DFT results

1. hexagonal tantalum sulfide Ta2S3 (space group No. 189): r2SCAN meta-GGA density ρ 8.54 g/cm³, cohesive energy per atom 5.86 eV per atom, DOS at E_F 0.456 per eV per atom
2. orthorhombic strontium tin oxide SrSn2O3 (space group No. 73): HSE06 hybrid DFT theoretical smallest direct gap 2.91 eV, theoretical E_g (with SOC) 2.83 eV, density ρ 4.94 g/cm³, E_compound − E_competing phases 65 meV atom⁻¹
3. Ba10CuB5N12 (space group Imma): r²SCAN+rVV10 density ρ 5.00 g/cm³, E_compound − E_competing phases 22 meV atom⁻¹, cohesive energy per atom 5.24 eV per atom
4. triclinic Ca4SiN4 (space group No. 2), V(N)×, N-rich chemical potentials: r2SCAN meta-GGA E_form 3.7 eV
5. tetragonal zirconium selenide Zr2Se (space group No. 129): r2SCAN meta-GGA (remark: the magnetic order is undecided) maximum magnetic moment on an individual atom 0.30 μB, μ_0M_s 0.00 T, Fermi-level spin polarization magnitude 0.00 %
6. Li3Au (space group Fm-3m), elements: metals: r2SCAN meta-GGA lowest E_f (antisite pair) 0.72 eV
7. cubic Ni-Hg compound NiHg4 (space group No. 229): r²SCAN+rVV10 net magnetization 0.0 μ_B/atom
8. rhombohedral W6TeI10(01-12) (space group No. 155): the study of adsorption in HSE06 (starting from r²SCAN+rVV10's structures) E_ads(H) from HSE06 -0.10 eV